First-principles data

Within HSE06 on r2SCAN geometries, BP (F-43m) with Si on 6.25% of the P sites (2.7×10²¹ cm⁻³) (periodic array of neutral dopants, at the undoped r2SCAN lattice, no spin-orbit coupling) (remark: not checked against measurements) is found to have a Fermi level below the valence band edge (undoped host with as many holes in rigid bands) of 0.554 eV and a density of states at the Fermi level (undoped host with as many holes in rigid bands) of 7.7e+21 per eV per cm³.
Within DFT (r2SCAN), a N atom occupying an O lattice site neighboring a Sc vacancy defect in cubic scandia (charge +4, C1 symmetry, local vibrational mode: the highest of 5 found about its light atoms) (remark: its lab check passed, but had no case like this) is found to have a harmonic wavenumber of 1499 cm-1, a harmonic wavenumber (¹⁵N in place of ¹⁴N at the defect's N) of 1464 cm-1 and a harmonic wavenumber (¹⁸O in place of ¹⁶O at an O 1.23 Å from the defect's N) of 1484 cm-1.
Within transition-state theory on rev-vdW-DF2 with r2SCAN+rVV10's prefactor, a single indium adatom on a bare NiAl(110) surface (remark: the same calculation in r2SCAN+rVV10 missed its lab check on barriers; only a scale, as the barrier is under 3 kT) is found to have a rate per path of hopping in the easiest direction (25 °C) of 8.3e+11 s⁻¹, a rate per path of hopping in the easiest direction (100 °C) of 9.3e+11 s⁻¹, a rate per path of hopping in the easiest direction (250 °C) of 1.1e+12 s⁻¹ and a rate per path of hopping in the easiest direction (400 °C) of 1.2e+12 s⁻¹.
A C atom occupying a S lattice site neighboring a W vacancy defect in 2H-tungsten disulphide (2H polytype, at the measured lattice, charge -2, C1 symmetry, atom: the defect's C, with 2 S and 2 W as neighbours) was studied in DFT (r2SCAN), where its single-atom (Einstein) wavenumber (stiffest axis, with all other atoms held) equals 748 cm-1, its single-atom (Einstein) wavenumber (middle axis, with all other atoms held) equals 684 cm-1 and its single-atom (Einstein) wavenumber (softest axis, with all other atoms held) equals 511 cm-1.
Al(CH3)3 on F-precovered Mo(321) (10.8 F/nm²) (surface cell area 1.11 nm²) was studied in rev-vdW-DF2 (remark: this method missed its lab check on clean surfaces; a pose with a barely broken bond is lower; an adsorbed state may be short-lived; it may split as it lands), where its adsorption energy (negative if bound) equals -0.59 eV.
Within rev-vdW-DF2 on r2SCAN+rVV10 geometries, the reaction S-S + H2O → S-OH + H-S of one molecule with one S-S bond in amorphous phase of GeS2 (one bond chosen as typical (2.05 Å), attacked S coordinated by 1 S and 1 Ge, leaving S by 1 S and 1 Ge, angle to the bond 101°) (remark: the same calculation in r2SCAN+rVV10 missed its lab check on reaction energies; a learned potential made the glass) is found to have a reaction energy (from the free gas and the empty glass, negative if favourable) of 0.72 eV.
An Ag atom occupying a Zn lattice site neighboring a Na atom occupying a Zn lattice site in wurtzite zinc(II) oxide (charge 0, spin 1, about Cs symmetry, nucleus: O with 3 Zn at 1.96 to 1.97 Å and 1 Ag at 2.13 Å, 2.13 Å from the atom with the most spin) was studied in hybrid DFT (HSE06), where its isotropic ¹⁷O hyperfine coupling a equals -2.82 MHz, its axial ¹⁷O hyperfine coupling b (A∥ = a + 2b) equals 3.97 MHz, its quadrupole coupling eQVzz/h of ¹⁷O equals 1.58 MHz, its field-gradient asymmetry η equals 0.38, its net spin on the atom (in its Voronoi cell) equals 0.081 electrons and its net s spin on the atom (in its PAW sphere) equals 0.001 electrons.
Within LAK on r2SCAN geometries, an In atom (with a share of the trapped electrons; neighbours O at 2.08, 2.14 and 2.24 Å; nearest metal Zn at 2.46 Å; 3.08 Å from the defect) at an O vacancy holding one H (charge -1; as H on metal; the missing O was bonded to 3 Zn; nearest metals Zn at 1.7 Å, Zn at 1.7 Å, Zn at 2.8 Å, Zn at 3.1 Å and In at 3.1 Å) in a-In-Zn-O (cation ratio In:Zn = 1:2) (remark: such values missed their lab check, which had only other elements; a learned potential made the glass; it may ionize in a larger cell; metals trap two of the electrons, and in HSE06 such forms are almost never as stable as charge +1; includes a lasting rearrangement of the glass) is found to have a quadrupole coupling C_Q of ¹¹⁵In of -361 MHz and a field-gradient asymmetry η of 0.49.